Calculated properties

* AlBCu₂S₄ in I4̄, No. 82: r²SCAN highest infrared-active longitudinal optical mode frequency 631 cm^-1
* Gd₂IrO₆ in P2₁2₁2₁, No. 19: r²SCAN lattice vibrational free energy at 50 K 62 meV/atom, lattice vibrational free energy at 100 K 60 meV/atom, lattice vibrational free energy at 200 K 49 meV/atom, lattice vibrational free energy at 298 K 30 meV/atom, lattice vibrational free energy at 600 K -64 meV/atom, lattice vibrational free energy at 1000 K -244 meV/atom
* NbSe2Br2 in C2/m, electrons: r2SCAN + SOC (remark: The undoped crystal's own electrons and holes change the coefficient by 10 μV/K or more up to 10¹⁸ per cm³ at 900 K, and the second set's often at heavier doping and lower temperature too. Those values hang on the gap, and on giving electrons and holes the same relaxation time. r2SCAN usually makes a gap too narrow. HSE06 gives these bands a gap of 1.73 eV) thermoelectric power (TEP) at 900 K with doping of 1e+18 per cubic centimetre -540 uV/K, thermoelectric power (TEP) at 900 K with doping of 1e+19 per cubic centimetre -557 uV/K, thermoelectric power (TEP) at 900 K with doping of 1e+20 per cubic centimetre -365 uV/K, thermoelectric power (TEP) at 900 K with doping of 1e+21 per cubic centimetre -162 uV/K
* vacancy-ordered double perovskite Cl₆Cs₂Te: r2SCAN+rVV10 average self-force constant of Cs 25 N/m, average self-force constant of Te 218 N/m, average self-force constant of Cl 52 N/m
* O₈P₂SnTi in P2₁/m, No. 11, at T = 300 K: r²SCAN phonon frequency at which cumulative κ_lat reaches 50% of the total 58 cm^-1, phonon frequency at which cumulative κ_lat reaches 90% of the total 265 cm^-1
* CrO₁₂Ti₆ in P1̄, No. 2: r2SCAN+U (remark: without LO-TO splitting) highest Γ-point phonon frequency 738 cm^-1
* GaAl3N4 in P-43m, at 300 K: r²SCAN median mean free path of heat-carrying phonons 240 nm, median group velocity of heat-carrying phonons 5.5 km/s, median τph (heat carriers) 47 ps
* BiClTe in P6₃mc, No. 186: r2SCAN and r2SCAN+rVV10 (remark: signs depend on the cell's orientation) Pockels tensor component r51 -5.86 pm/V, Pockels tensor component r33 3.47 pm/V, Pockels tensor component r13 0.40 pm/V